RPBE on rescaled rev-vdW-DF2 geometries run on layer of atomic F on the Ni-terminated δ-Ni2Si(100) surface, axes b < a < c, 9.6 F atoms/nm² (remark: the same calculation in rev-vdW-DF2 missed its lab check on pure metals; the clean slab may be magnetic; the layer reconstructs the surface, and other reconstructions may be lower; metastable, as a structure with another adatom moved lies lower) finished: mean adsorption energy per F atom (F taken from gaseous HF minus ½ H2, negative if exothermic) = -0.40 eV